regular Ge–O bond in the interfacial region of GeO2 on Ge(001), 1.4 Å into the amorphous GeO2 from interface 1, total charge 0, reaction: Ge-O + HF → Ge-F + H-O by HISS (remark: one path at one site in one model; may include a change elsewhere in the stack; r2SCAN's zero-point terms may not suit the hybrids; not checked against measurements) → energy of the transition state relative to the neutral site alone and HF in the gas 0.49 eV
a regular Si-N bond near the interface of nitrided SiO2 on the polar faces of 4H-SiC, 0.3 Å into the amorphous SiO2 from interface 1, the Si face, (0001), of 4H-SiC against nitrided SiO2, total charge 0, reaction: Si-N + HF → Si-F + H-N by r2SCAN+rVV10 (remark: one path at one site in one model; an end point may not be fully relaxed; more than one step, with one saddle converged; not checked against measurements) → energy of the transition state relative to the neutral site alone and HF in the gas 1.50 eV